compound & system & functional & remark & Zn 1s BE shift (initial state only) vs. mean Zn BE of the defect-free film [eV] & change in the atom's initial-state Zn 1s binding energy on introducing the defect [eV] \\
\hline
amorphous InGaZnO$_4$ & Zn atom (bonded to 4 O; 3.28 Å from the defect) at interstitial H (charge +1; as a hydroxyl; nearest metals Ga at 2.5 Å, In at 2.6 Å, In at 2.7 Å, In at 2.9 Å and Ga at 2.9 Å) & DFT (r2SCAN) & not checked against measurements; a learned potential made the glass; includes a lasting rearrangement of the glass; without the cell's charged background, about 0.2 eV higher per unit of positive charge; with the core hole its sign may differ & 0.49 & 0.17 \\